Computed values

At the SevenNet-l3i5 (machine-learned potential) level, Ca1 O5 Pb1 Zr1 [P-1] shows a bulk modulus of 119 GPa.
At the DFT (PBEsol) level, manganese nickel nitride [P-4m2] shows a bulk modulus of 170 GPa.
According to HSE06 hybrid DFT, ordered Ba0.5Ca0.5CdAg [P-3m1] has a bulk modulus of 32 GPa.
At the SevenNet-0 (machine-learned potential) level, As1 La1 P1 Ru2 [I4mm] shows a bulk modulus of 106 GPa.
At the PET-OMAD-S (machine-learned potential) level, As1 Cd1 P1 Pb1 [R3m] shows a bulk modulus of 47 GPa.
At the SevenNet-0 (machine-learned potential) level, O1 S2 Te1 Zn4 [P-42m] shows a bulk modulus of 64 GPa.
According to DFT (PBEsol), ZrRuIr6 [P4/mmm] has a bulk modulus of 326 GPa.
At the PET-OMAD-S+D3(BJ) (machine-learned potential) level, Ag1 Ga1 Hg2 Te4 [I-42m] shows a bulk modulus of 48 GPa.